DFT (r2SCAN) gives CaB<sub>3</sub>O<sub>4</sub>(OH)<sub>3</sub> (P2<sub>1</sub>/c) a C11 of 139 GPa, a C12 of 41.5 GPa, a C13 of 60.9 GPa, a C22 of 157 GPa, a C23 of 49.6 GPa and a C33 of 80.5 GPa.
DFT (r2SCAN) predicts that CoGe<sub>2</sub> (cobalt digermanide) (C2/m) has a C46 of 2.8 GPa.
r2SCAN+rVV10 predicts that La<sub>6</sub>InTe<sub>5</sub> (C2/m) has a C11 of 93.3 GPa, a C12 of 29.6 GPa, a C13 of 46.2 GPa, a C22 of 93.0 GPa, a C23 of 46.0 GPa and a C33 of 76.0 GPa.
DFT (r2SCAN) predicts that V<sub>6</sub>CS<sub>2</sub> (C2/m) has a C11 of 287 GPa, a C12 of 153 GPa, a C13 of 141 GPa, a C22 of 363 GPa, a C23 of 128 GPa and a C33 of 441 GPa.
DFT (r2SCAN) gives La<sub>2</sub>PdAu<sub>3</sub>Zn<sub>4</sub> (P-4m2) a C11 of 106 GPa, a C12 of 79.8 GPa, a C13 of 92.0 GPa, a C33 of 104 GPa, a C44 of 14.6 GPa and a C66 of -0.3 GPa.
r2SCAN+rVV10 gives AuSbTe (P21/c) a C11 of 84.2 GPa, a C12 of 24.8 GPa, a C13 of 29.4 GPa, a C22 of 26.8 GPa, a C23 of 21.5 GPa and a C33 of 87.0 GPa.
DFT (r2SCAN) predicts that Ba<sub>2</sub>ScPuO<sub>6</sub> (Fm-3m) has a C11 of 246 GPa, a C12 of 86.3 GPa and a C44 of 67.1 GPa.
DFT (r2SCAN) predicts that CaMg3Cu (Cmmm) has a C44 of 37.3 GPa, a C55 of 44.1 GPa and a C66 of 16.7 GPa.
r2SCAN+rVV10 gives Ag3Bi3MnSe8 (R-3m) a C11 of 92.4 GPa, a C12 of 42.4 GPa, a C13 of 42.5 GPa, a C33 of 70.5 GPa, a C44 of 18.6 GPa and a C14 of -4.3 GPa.
r2SCAN+U gives GaVMoO6 (P42nm) a C11 of 331 GPa, a C12 of 207 GPa, a C13 of 178 GPa, a C33 of 426 GPa, a C44 of 133 GPa and a C66 of 214 GPa.
DFT (r2SCAN) gives Ba<sub>6</sub>PdPt<sub>2</sub>Au (R3) a C11 of 36.9 GPa, a C12 of 19.2 GPa, a C13 of 19.3 GPa, a C33 of 39.5 GPa, a C44 of 12.7 GPa and a C14 of -1.0 GPa.
DFT (r2SCAN) predicts that Au<sub>4</sub>GaGe (P2/m) has a C11 of 95.7 GPa, a C12 of 83.5 GPa, a C13 of 105 GPa, a C22 of 109 GPa, a C23 of 94.7 GPa and a C33 of 217 GPa.
DFT (r2SCAN) predicts that NbBe<sub>3</sub> (R-3m) has a C11 of 325 GPa, a C12 of 68.3 GPa, a C13 of 79.7 GPa, a C33 of 321 GPa, a C44 of 153 GPa and a C14 of -3.9 GPa.
DFT (r2SCAN) gives Gd<sub>2</sub>Fe<sub>17</sub>N<sub>3</sub> (R-3m) a C11 of 256 GPa, a C12 of 92.2 GPa, a C13 of 92.6 GPa, a C33 of 323 GPa, a C44 of 85.3 GPa and a C14 of -0.5 GPa.
DFT (r2SCAN) gives SrScAu (P4/nmm) a C11 of 63.8 GPa, a C12 of 35.5 GPa, a C13 of 35.4 GPa, a C33 of 57.9 GPa, a C44 of 16.3 GPa and a C66 of 14.6 GPa.
DFT (r2SCAN) gives Sr<sub>6</sub>MgAl<sub>2</sub> (Immm) a C44 of 11.9 GPa, a C55 of 12.5 GPa and a C66 of 14.8 GPa.
DFT (r2SCAN) predicts that MgAl<sub>5</sub> (P1) has a C44 of 32.6 GPa, a C55 of 27.4 GPa, a C66 of 19.7 GPa, a C14 of 4.0 GPa, a C15 of 0.7 GPa and a C16 of -1.0 GPa.
DFT (r2SCAN) predicts that Y3Au2Al (P4/mmm) has a C11 of 120 GPa, a C12 of 61.1 GPa, a C13 of 66.7 GPa, a C33 of 116 GPa, a C44 of 40.0 GPa and a C66 of 48.5 GPa.
r2SCAN+rVV10 predicts that Ba<sub>5</sub>Bi<sub>2</sub> (C2/c) has a C11 of 29.4 GPa, a C12 of 10.2 GPa, a C13 of 15.3 GPa, a C22 of 24.2 GPa, a C23 of 14.4 GPa and a C33 of 40.4 GPa.
r2SCAN+rVV10 gives LaBiIn<sub>2</sub>Se<sub>4</sub> (P2/m) a C44 of 26.3 GPa, a C55 of 26.2 GPa, a C66 of 23.0 GPa, a C15 of -13.2 GPa, a C25 of 13.4 GPa and a C35 of 0.5 GPa.
DFT (r2SCAN) predicts that Sc2NbGa3 (Cmmm) has a C44 of 91.7 GPa, a C55 of 90.2 GPa and a C66 of 34.0 GPa.
DFT (r2SCAN) predicts that ScRe<sub>2</sub>O<sub>6</sub> (P2<sub>1</sub>/c) has a C46 of -58.8 GPa.
DFT (r2SCAN) gives Ta2FeGa3 (P63/mmc) a C11 of 312 GPa, a C12 of 117 GPa, a C13 of 108 GPa, a C33 of 333 GPa and a C44 of 112 GPa.
DFT (r2SCAN) predicts that Sc<sub>4</sub>PdZnAl<sub>2</sub> (R-3m) has a C11 of 167 GPa, a C12 of 57.7 GPa, a C13 of 40.8 GPa, a C33 of 187 GPa, a C44 of 36.0 GPa and a C14 of -23.7 GPa.